DFT results

Crystal, Space group, System, Theory, Remark, Surface energy γ [J m-2]
GaAlN2, R3m, "(11-20) surface, 9.4 Å film", r2SCAN, -, 2.26
InTi, P-6m2, "(11-20) facet, slab thickness = 9.3 Å", r2SCAN, doubtful: it includes the strain energy of another functional's geometry, 1.06
zinc oxide, -, "(10-10) facet, slab thickness = 11.2 Å", PBE, doubtful: it includes the strain energy of another functional's geometry, 0.91
strontium, Fm-3m, "(001) facet, slab thickness = 18.0 Å", RPBE, doubtful: it includes the strain energy of another functional's geometry, 0.29
In3AsSb2, I-4m2, "(100) facet, slab thickness = 6.8 Å", WC, doubtful: it includes the strain energy of another functional's geometry, 0.46
SnCdTe3, R3m, "(11-20) facet, slab thickness = 8.9 Å", MACE-MPA-0 (machine-learned potential), -, -0.01
6H-zinc sulfide, -, "(10-10) facet, slab thickness = 7.5 Å", PBEsol, doubtful: it includes the strain energy of another functional's geometry, 0.88
GeSiN2O, Cm, "(010) facet, slab thickness = 7.5 Å", r2SCAN+rVV10, -, 2.24
TaAsP, C2/m, "(100) facet, slab thickness = 15.9 Å", PET-OMat-S (machine-learned potential), -, 1.31
SnCuAg, I4/mmm, "(100) facet, slab thickness = 6.2 Å", LDA, doubtful: it includes the strain energy of another functional's geometry, 1.21
WTaGe4, Cmmm, "(100) facet, slab thickness = 4.7 Å", WC, doubtful: it includes the strain energy of another functional's geometry, 1.78
FeCo2, P-3m1, "(0001) surface, 18.5 Å film", PBE, -, 2.25
PbSn2Si, P2_1/m, "(010) facet, slab thickness = 6.7 Å", r2SCAN, -, 0.65
ordered NiGe0.5Si0.5, Pmn2_1, "(100) facet, slab thickness = 5.1 Å", SevenNet-0 (machine-learned potential), -, 1.27
CoPdSi2, P21, "(001) surface, 13.8 Å film", LDA, doubtful: it includes the strain energy of another functional's geometry, 1.75
Fe5Co2, C2/m, "(110) surface, 3.8 Å film", MEAM (force field), -, 2.35